HSE06 run on V_O near the Al₂SiO₅/GaN(0001) interface, 4.0 Å into amorphous Al₂SiO₅ from interface 1 (Ga face, (0001), of GaN against Al₂SiO₅), site bonded to 2 Al + 1 Si (remark: one site in one model) finished: net spin moment (charge state +2) = 0.00 μB, shortest distance across the vacancy, Al-Al (charge state +2) = 2.99 Å
HSE06 run on O-site N near the a-HfO₂/a-InGaZn₄O₇ interface, z = 6.5 Å into a-InGaZn₄O₇ (z = 0 at interface 2), bonding neighbors: 1 Ga, 1 In, 2 Zn (remark: one site in one model) finished: net spin moment (charge state +3) = 2 μB, length of the N atom's shortest bond, to O (charge state +3) = 1.238 Å, intrinsic atomic orbital (IAO) charge of the N atom (charge state +3) = -0.15 e, largest Hirshfeld spin of one atom, on N (charge state +3) = 1.12 μB
HSE06 run on interstitial H near the Si₃N₄/Si(001) interface, 0.4 Å deep in the amorphous Si₃N₄ measured from interface #1, number of bonds: 1 to N for charge +1 e, 1 to Si for charge -1 e (remark: one site in one model; its rebonding leaves an atom further out short of a bond) finished: net spin moment (charge state 0) = 1 μB, length of the H atom's shortest bond, to Si (charge state 0) = 1.490 Å, intrinsic atomic orbital (IAO) charge of the H atom (charge state 0) = -0.17 e, largest Hirshfeld spin of one atom, on Si (charge state 0) = 0.48 μB
HSE06 run on missing oxygen atom near the interface of o-HfO₂(100) on a-SiO₂, 3.0 Å inside o-HfO₂ from interface #2, site with 4 Hf neighbours (remark: one site in one model) finished: net spin moment (charge state -2) = 0.00 μB, shortest distance across the vacancy, Hf-Hf (charge state -2) = 3.10 Å